Computed values

DFT-r2SCAN gives Cu2ZrSn (#225) a ΔH_f of -0.2 eV atom⁻¹.
DFT-r2SCAN gives Er2Ni2In (#65) (remark: 4f moments left out) a net spin moment of 0.0 μ_B/atom.
r2SCAN+rVV10 predicts that Sc3Zr2Sb3 (#193) has a net spin moment of 0.0 μ_B/atom.
DFT-r2SCAN predicts that Sc2Ti2N3 (#166) has a density of 4.57 g/cm^3, an atomisation energy per atom of 6.37 eV atom⁻¹ and a D(E_F) of 0.383 per eV per atom.
r2SCAN, against HSE06's band edges predicts that a H_{i} center in Zn4SeS3 (#160) has a donor ionisation energy (E_C − E_D) of 1.09 eV, a depth of the defect's deepest level from the nearer band edge of 1.09 eV, an acceptor charge transition level referenced to the VBM of 1.63 eV and a formation energy of H_i⁺ at the VBM of 0.84 eV.
DFT-r2SCAN predicts that Ca3Fe2Re2O12 (#1) has a net spin moment of 0.4 μ_B/atom.
DFT-HSE06 predicts that Ca2CoSi2O7 (P-421m) has a net spin moment of 0.0 μ_B/atom.
DFT-r2SCAN predicts that SrGaAlS4 (#70) has a mean atomic volume of 24 Å³/atom.
optB88-vdW gives Ca2Cu (#62) a mean atomic volume of 29 Å³/atom.
DFT-HSE06 gives AsTeSe2 (P1) a calculated lowest direct bandgap of 1.08 eV and a bandgap calculated with spin–orbit coupling (SOC) of 0.93 eV.
DFT-r2SCAN gives TiMo2Si6 (#21) a ΔH_f of -0.5 eV atom⁻¹.
HSEsol gives TlAg3Cu4Al8Te16 (I-4) a calculated energy band gap of 0.6 eV.